Calculated properties

An In atom (with a share of the trapped electrons; neighbours O at 2.13, 2.20, 2.25 and 2.26 Å; nearest metal In at 2.97 Å; 1.69 Å from the defect) at an O vacancy (charge 0; the missing O was bonded to 2 In and 1 Zn; nearest metals In at 1.7 Å, Zn at 1.7 Å, In at 1.8 Å, Zn at 3.4 Å and Zn at 3.5 Å) in amorphous In-Zn-O with In:Zn = 1:1 was studied in HSE06 on r²SCAN geometries (remark: such values missed their lab check, which had only other elements; a learned potential made the glass), where its nuclear quadrupole interaction constant C_Q(¹¹⁵In) equals -196 MHz and its EFG asymmetry parameter η equals 0.36.
A Zn atom (bonded to 4 O; to 5 O without the defect; 2.36 Å from the defect) at an O vacancy holding one H (charge -1; as H on metal; the missing O was bonded to 1 In and 3 Zn; nearest metals In at 1.6 Å, In at 1.8 Å, Zn at 2.0 Å, Zn at 3.6 Å and In at 3.9 Å) in amorphous InGaZnO$_4$ generated with a cooling rate of 270 K/ps was studied in LAK on r²SCAN geometries (remark: such values missed their lab check; a learned potential made the glass; metals trap two of the electrons, and in HSE06 such forms are almost never as stable as charge +1; includes a lasting rearrangement of the glass), where its ⁶⁷Zn NQCC (C_Q) equals 25.7 MHz.